DFT results

Formula  Space group  System  Theory  Remark  Result
TiHf2NbSi4  #47  -  LAK  doubtful: it includes the strain energy of another functional's geometry  E_f -0.3 eV per atom
Ta4SeTe  -  free-standing 2D crystal, +2.25% uniaxial strain in its plane, at right angles to a shortest lattice vector  PBE  -  average nearest-neighbour interatomic distance 2.824 Å; vertical distance between the top and bottom atoms 7.482 Å; shortest bond length from Se to its first coordination sphere 2.725 Å; maximum distance from Se to its first-shell neighbors 2.834 Å; in-plane lateral strain -0.753 %